Computed values

Compound, Symmetry, Case, Theory, Maximum atomic displacement in the host lattice [Å]
CdInGaSe4, I-4, "neutral Li interstitial, 35-atom cell", DFT-PBE, 0.161